[RPBE] C54 TiSi2 with C substituted on Si sites at the (131) twin boundary, one impurity atom per 0.73 nm², a being the shortest cell edge and c the longest (remark: not checked against measurements; the solute relaxes over 1 Å off that site): lowest segregation energy, referenced to a substitutional site in bulk TiSi2 (negative values favour segregation) = -1.41 eV